Simulation summary

According to DFT-r2SCAN, a neutral missing Sb atom in Y<sub>4</sub>SbBi<sub>3</sub> (P2/c, no. 13) (32-atom supercell) has an average nearest-neighbor outward relaxation at the defect site of 0.051 angstrom and a greatest distance moved by any host atom of 0.053 angstrom.
According to DFT-r2SCAN, a neutral missing Mo atom (site 1 of 3) in Zr<sub>2</sub>TiMo<sub>3</sub>N<sub>6</sub> (P312, no. 149) (36-atom supercell) has an average nearest-neighbor outward relaxation at the defect site of 0.097 angstrom and a greatest distance moved by any host atom of 0.316 angstrom.
At the DFT-r2SCAN level, neutral Mn on the Nb site in Nb<sub>2</sub>Mn<sub>3</sub>Ir (P6<sub>3</sub>/mmc, no. 194) (36-atom supercell) shows an average nearest-neighbor outward relaxation at the defect site of -0.023 angstrom and a greatest distance moved by any host atom of 0.093 angstrom.
At the DFT-PBEsol level, a neutral Te vacancy (next to 3 Cd and 1 Hg) in Cd5HgS4Te2 (P1) (24-atom cell) shows an average nearest-neighbor outward relaxation at the defect site of -0.337 angstrom and a greatest distance moved by any host atom of 1.184 angstrom.
At the DFT-r2SCAN level, neutral Ni on the Cr site in Na<sub>2</sub>NiCrF<sub>7</sub> (Imma, no. 74) (44-atom supercell) (remark: not the ground state) shows an average nearest-neighbor outward relaxation at the defect site of 0.059 angstrom and a greatest distance moved by any host atom of 0.151 angstrom.
At the DFT-r2SCAN level, a neutral As-on-Al antisite (site 1 of 2) in Ga2Al2As3Sb (P3m1) (32-atom cell) shows an average nearest-neighbor outward relaxation at the defect site of 0.118 angstrom and a greatest distance moved by any host atom of 0.135 angstrom.
According to DFT-r2SCAN, neutral Pt on the Cu site (site 2 of 3) in Pt<sub>6</sub>AuCu<sub>5</sub> (Immm, no. 71) (36-atom supercell) has an average nearest-neighbor outward relaxation at the defect site of 0.032 angstrom and a greatest distance moved by any host atom of 0.058 angstrom.
At the DFT-r2SCAN level, a neutral Ni vacancy in Rb2Co2NiS4 (Fmmm) (36-atom cell) shows an average nearest-neighbor outward relaxation at the defect site of 0.159 angstrom and a greatest distance moved by any host atom of 0.189 angstrom.
At the DFT-r2SCAN level, a neutral Al vacancy (site 2 of 2) in Nb12InAl3 (Pmmm) (32-atom cell) shows an average nearest-neighbor outward relaxation at the defect site of 0.011 angstrom and a greatest distance moved by any host atom of 0.040 angstrom.
At the DFT-r2SCAN level, a neutral missing Ti atom (6-fold site) in Ti<sub>7</sub>Co<sub>6</sub> (R-3m, no. 166) (52-atom supercell) shows an average nearest-neighbor outward relaxation at the defect site of -0.147 angstrom and a greatest distance moved by any host atom of 0.148 angstrom.
At the DFT-r2SCAN level, a neutral missing Zn atom (site 1 of 3) in Cu<sub>6</sub>Zn<sub>6</sub>In (C2/m, no. 12) (26-atom supercell) shows an average nearest-neighbor outward relaxation at the defect site of -0.066 angstrom and a greatest distance moved by any host atom of 0.937 angstrom.
According to DFT-r2SCAN, a neutral missing Ca atom in CaFeOSe (Pnma, no. 62) (32-atom supercell) has an average nearest-neighbor outward relaxation at the defect site of 0.343 angstrom and a greatest distance moved by any host atom of 0.371 angstrom.
At the DFT-r2SCAN level, a neutral missing Au atom (next to 4 In and 2 Sb) in Au<sub>4</sub>In<sub>3</sub>Sb (I4/mmm, no. 139) (32-atom supercell) shows an average nearest-neighbor outward relaxation at the defect site of 0.042 angstrom and a greatest distance moved by any host atom of 0.152 angstrom.
According to DFT-r2SCAN, a neutral missing Al atom (4-fold site) in inverse spinel nickel(II) aluminate (Imma, no. 74) (28-atom supercell) has an average nearest-neighbor outward relaxation at the defect site of 0.195 angstrom and a greatest distance moved by any host atom of 0.224 angstrom.
According to DFT-PBEsol, a neutral Cu vacancy in LuScCu2O2Se2 (P4mm) (32-atom cell) has an average nearest-neighbor outward relaxation at the defect site of -0.058 angstrom and a greatest distance moved by any host atom of 0.072 angstrom.
According to DFT-r2SCAN, a neutral missing As atom (site 2 of 2) in ordered Ga<sub>0.5</sub>Al<sub>0.5</sub>P<sub>0.25</sub>As<sub>0.75</sub> (Pmm2, no. 25) (32-atom supercell) has an average nearest-neighbor outward relaxation at the defect site of -0.200 angstrom and a greatest distance moved by any host atom of 0.334 angstrom.
According to DFT-r2SCAN, a neutral missing P atom in ordered In<sub>0.6</sub>Ga<sub>0.4</sub>P<sub>0.4</sub>Sb<sub>0.6</sub> (C2, no. 5) (30-atom supercell) has an average nearest-neighbor outward relaxation at the defect site of -0.312 angstrom and a greatest distance moved by any host atom of 0.570 angstrom.
At the DFT-r2SCAN level, a neutral missing Ir atom (next to 4 Ir and 6 Zn) in SrIr<sub>5</sub>Zn<sub>7</sub> (C2, no. 5) (26-atom supercell) shows an average nearest-neighbor outward relaxation at the defect site of 0.010 angstrom and a greatest distance moved by any host atom of 0.186 angstrom.
At the rVV10 level, a neutral Ni vacancy (8-fold site) in VNi2Te3 (P21/m) (24-atom cell) shows an average nearest-neighbor outward relaxation at the defect site of -0.030 angstrom and a greatest distance moved by any host atom of 0.126 angstrom.
At the r2SCAN+rVV10 level, neutral S on the Se site (site 5 of 5) in ordered Sn<sub>0.5</sub>Ge<sub>0.5</sub>S<sub>0.125</sub>Se<sub>0.875</sub> (Pm, no. 6) (32-atom supercell) shows an average nearest-neighbor outward relaxation at the defect site of -0.089 angstrom and a greatest distance moved by any host atom of 0.098 angstrom.
According to DFT-r2SCAN, neutral Bi on the Ca site (site 2 of 2) in Ca<sub>2</sub>SnBiO<sub>6</sub> (R3, no. 146) (30-atom supercell) has an average nearest-neighbor outward relaxation at the defect site of -0.040 angstrom and a greatest distance moved by any host atom of 0.333 angstrom.
At the DFT-r2SCAN level, a neutral missing O atom (5-fold site) in Ca<sub>6</sub>InO<sub>8</sub> (Fm-3m, no. 225) (30-atom supercell) shows an average nearest-neighbor outward relaxation at the defect site of 0.187 angstrom and a greatest distance moved by any host atom of 0.209 angstrom.
At the DFT-r2SCAN level, a neutral vacant In site in hexagonal Nb₄InSiC₂ (P6̄m2, No. 187) (32-atom cell) shows an average nearest-neighbor outward relaxation at the defect site of -0.009 angstrom and a greatest distance moved by any host atom of 0.072 angstrom.
According to DFT-HSE06, a neutral missing Se atom (site 5 of 7) in ordered Cd<sub>0.5</sub>Zn<sub>0.5</sub>Se<sub>0.875</sub>Te<sub>0.125</sub> (Pm, no. 6) (32-atom supercell) has an average nearest-neighbor outward relaxation at the defect site of -0.244 angstrom and a greatest distance moved by any host atom of 0.571 angstrom.